At the BEEF-vdW level, La4Sn3Ge (Cm) (remark: doubtful: it includes the strain energy of another functional's geometry) shows a formation energy from the elements of -0.77 eV per atom.

According to PBEsol, Ag2GeMoN4 (I-4, tetragonal) (remark: doubtful: two programs disagree under PBEsol) has a formation energy from the elements of 0.13 eV per atom.

According to LDA, MgLaPtAu (R3m, rhombohedral) (remark: doubtful: it includes the strain energy of another functional's geometry) has a formation energy from the elements of -0.83 eV per atom.

At the r2SCAN level, Ti2NbGe3 (P-6m2) shows a formation energy from the elements of -0.36 eV per atom.

At the PBEsol level, Mo2Co3Ni (P-6m2) (remark: doubtful) shows a formation energy from the elements of 0.19 eV per atom.

According to HSE06, Cs2NaAsCl6 (Fm-3m, cubic) has a formation energy from the elements of -1.55 eV per atom.

According to HSE06, AlIn3N4 (Pm-3m, cubic) has a formation energy from the elements of 0.07 eV per atom.

At the LDA level, YPtNi (Imma, orthorhombic) (remark: doubtful: it includes the strain energy of another functional's geometry) shows a formation energy from the elements of -0.86 eV per atom.

At the MACE-MPA-0 (machine-learned potential) level, SrAuO2 (C2/m, monoclinic) shows a formation energy from the elements of -1.64 eV per atom.

At the r2SCAN level, VAgSi2 (P4/mmm, tetragonal) shows a formation energy from the elements of 0.12 eV per atom.

At the SG4 level, Ru2PtIn (I4/mmm, tetragonal) shows a formation energy from the elements of 0.12 eV per atom.

According to PBEsol, Ga7NP6 (I-4m2) has a formation energy from the elements of -0.34 eV per atom.

According to LDA, HgSnBi2 (I-42d, tetragonal) (remark: doubtful: it includes the strain energy of another functional's geometry) has a formation energy from the elements of 0.14 eV per atom.

At the BLYP+SOC level, Mg4AgAl (I422, tetragonal) shows a formation energy from the elements of -0.14 eV per atom.

At the PET-MAD-S 1.6 (machine-learned potential) level, LuIn3C6N12 (R3, rhombohedral) shows a formation energy from the elements of -0.31 eV per atom.

At the MACE-MPA-0 (machine-learned potential) level, MgLiCuSnS4 (I-4, tetragonal) shows a formation energy from the elements of -0.83 eV per atom.